ZrGeSi4O12 [C222, No. 21] was studied in PBEsol (remark: doubtful: the cell and its end members may not have kept one structure), where its energy of mixing ΔE_mix (reference states: ZrSi2O6 and GeSi2O6, both in space group C222) equals 8.474 meV per atom.